DFT results

LDA on PBEsol geometries run on CoSi2 (cobalt disilicide) [Fm-3m], germanium atoms randomly occupying silicon lattice sites, 12.1 per 100 lattice sites, or 18% of the Si sites finished: density of states at the Fermi level = 0.33 states/(eV atom)
r2SCAN on PBEsol geometries run on Al3Zr [Pm-3m], randomly placed Zr atoms on Al sites, 5.8 per 100 lattice sites, or 8% of the Al sites finished: density of states at the Fermi level = 0.39 states/(eV atom)
r2SCAN on rescaled PBEsol geometries run on Co (cobalt) [P6_3/mmc], unsupported nanowire of diameter 0.61 nm with its axis along [2-1-10], made, 7 atoms per repeat finished: density of states at the Fermi level = 0.915 states/(eV atom)
PBEsol run on RhSi [Pnma], randomly placed Si vacancies, 3.0 per 100 lattice sites, or 6% of the Si sites finished: density of states at the Fermi level = 0.38 states/(eV atom)